DFT results

[r²SCAN] RbNiF6 (R-3m), on the lattice of RbPdF6: density of states within about 0.2 eV of the Fermi level = 0.767 states/eV per atom, spin polarisation near the Fermi level = -99.51 %, largest spin moment on one atom = 0.260 μB
[r²SCAN] Na3LiSe4 (Amm2): hole mass (harmonic mean over directions) = 1.994 m_e
[rev-vdW-DF2] Sn4S2Se5Te (P3m1): formation energy = -0.3 eV/atom
[SevenNet-l3i5 (machine-learned potential)] Co4CuAl3 (R-3m): shear modulus (Hill average) = 83.29 GPa, Young's modulus (Hill average) = 219.1 GPa, elastic constant C11 = 347.5 GPa, elastic constant C12 = 146.2 GPa, elastic constant C13 = 109.3 GPa, elastic constant C33 = 355.5 GPa
[r²SCAN] NpFe2Si2 (I4/mmm) (remark: doubtful: it relaxed to a cell whose proportions differ from the given one's by over 8%): magnetic moment = 1.8 μB/atom
[GGA-PBEsol] Gd2CoAl4Si2 (I4/mmm), +4.5% shear strain between [110] and [001]: mean distance to the nearest neighbour = 2.573 Å, shortest distance from Al to its first shell of neighbours = 2.389 Å, longest distance from Al to its first shell of neighbours = 3.100 Å
[HSE06+D3(BJ)] ZrTiSe2Te2 (P-3m1): computed band gap = 0.0 eV
[EAM (force field)] Co3PtNi4 (Cm): shear modulus (Hill average) = 67.51 GPa, Young's modulus (Hill average) = 180.7 GPa, Poisson's ratio (Hill average) = 0.338, longitudinal speed of sound in a polycrystal = 4.984 km/s, transverse speed of sound in a polycrystal = 2.465 km/s, elastic Debye temperature = 366.7 K